We ran PBEsol on Sc8AsPBi6 (space group Immm) (+0.5% biaxial strain in the (100) plane) and found that its near-Fermi-level density of states (DOS, window half-width ≈ 0.4 eV) is 0.294 states/eV per atom, its strain-induced change in total energy is 0.485 meV atom⁻¹ and its average of the two in-plane principal stresses (tension taken as positive) is 0.606 GPa.
We ran TPSS on ZnO2 (space group I41/amd) and found that its near-Fermi-level density of states (DOS, window half-width ≈ 0.2 eV) is 0.844 states/eV per atom.
We ran LDA on FePt6Au (space group P4/mmm) and found that its magnetic moment is 0.5 μB per atom.
When Ga4S3Se (space group C2/m, #12) (ordered C2/m structure with 50% unlike-atom pairs) is calculated with r2SCAN+D3(BJ) (remark: doubtful), the me* is 0.33 m_e.
When F5Rb (space group I4_1/amd, #141) is calculated with r2SCAN+D3(BJ) (remark: doubtful: it includes the strain energy of another functional's geometry), the formation energy per atom is -1.0 eV atom⁻¹.
We ran HSE06+D3 on H16O5Si10 (space group P1, #1) (under 2 GPa pressure) and found that its calculated bandgap energy is 4.1 eV.
We ran HSE06 on indium antimonate (InSbO4) (space group Cmmm, #65) (keeping the BiSbO4 lattice) and found that its calculated bandgap energy is 1.0 eV.
When O8SrZn7 (space group P3m1, #156) (keeping the CaZn7O8 lattice) is calculated with HSE06, the calculated bandgap energy is 2.7 eV.
We ran PBEsol on AgHf (space group P4/nmm, #129) and found that its elastic stiffness c13 is 112.0 GPa, its elastic stiffness c33 is 169.1 GPa, its elastic stiffness c44 is 85.50 GPa, its Poisson's ratio (Hill) is 0.309, its longitudinal sound speed in the polycrystalline material is 4.079 km/s and its polycrystalline transverse sound velocity is 2.145 km/s.
When LaPdZn (space group Pnma) (+1% uniaxial strain along [001]) is calculated with HSE12s, the near-Fermi-level density of states (DOS, window half-width ≈ 0.4 eV) is 0.523 states/eV per atom.
When Al8Fe4Zr (space group I4/mmm, #139) (under 5 GPa pressure) is calculated with HISS, the calculated bandgap energy is 0.0 eV.
When La2MoO6 (space group I-42m) (at 6 GPa) is calculated with HSE06, the strong-absorption onset (α = 10 μm⁻¹) is 5.521 eV, the reflectance (589 nm) is 11.88 %, the index of refraction n for 589 nm light is 2.052, the extinction coefficient k at 589 nm is 0.000, the index of refraction n for 193 nm light is 2.039 and the extinction coefficient k at 193 nm is 0.925.
We ran PET-MAD-S 1.6 (machine-learned potential) on M'-lutetium orthotantalate (+2% isotropic strain within the (100) plane) and found that its strain-induced change in total energy is 6.790 meV atom⁻¹ and its average of the two in-plane principal stresses (tension taken as positive) is 4.299 GPa.
When Zr2Hf2C3N (space group R-3m) (on the lattice of Zr2Ti2C3N) is calculated with HSE06, the calculated bandgap energy is 0.0 eV.
When Cl6MoZn (space group R-3, #148) is calculated with PBEsol, the formation energy per atom is -0.9 eV atom⁻¹.
When F4K2O2Te (space group I4/m, #87) is calculated with HLE16, the me* is 2.19 m_e.
We ran r2SCAN on In2O3 (space group Pbcn) (+1.2% shear strain between [001] and [010]) (remark: doubtful) and found that its reciprocal of the direction-averaged inverse hole effective mass is 2.318 m_e.
We ran PBEsol on CCrHfN (space group R3m, #160) (remark: not the ground state) and found that its calculated bandgap energy is 0.0 eV.
We ran EAM (force field) on MoPd7Pt (space group Imm2, #44) and found that its lowest zone-centre optic mode frequency (negative when imaginary) is 95.82 cm^-1.
We ran LDA on 1T'-tantalum(IV) telluride and found that its near-Fermi-level density of states (DOS, window half-width ≈ 0.2 eV) is 0.392 states/eV per atom.
When AsBa2Cs2Sb (space group P4mm, #99) is calculated with LDA, the formation energy per atom is -0.8 eV atom⁻¹.
When MoNi2Si4Zr (space group P4mm, #99) is calculated with revTPSS, the near-Fermi-level density of states (DOS, window half-width ≈ 0.2 eV) is 0.723 states/eV per atom.
When Ca2O8SnTi2 (space group C2/m, #12) (-1.5% strain applied along the [001] axis) is calculated with rigid-ion Morse (force field), the strain-induced change in total energy is 1.937 meV atom⁻¹ and the uniaxial stress (+ tensile, − compressive) is -3.136 GPa.
When Ni5Pt4 (space group I4/mmm, #139) (+1.6% isotropic strain within the (001) plane) is calculated with PBEsol+DMFT, the largest persistent d-electron local moment in the paramagnet is 0.380 μB, the largest instantaneous d-electron local moment is 1.063 μB and the quasiparticle mass enhancement 1/Z is 1.785.